First-principles data

Within PET-OMat-S (machine-learned potential), PtAu [P4/nmm] is found to have a ΔH_f of 0.0 eV per atom.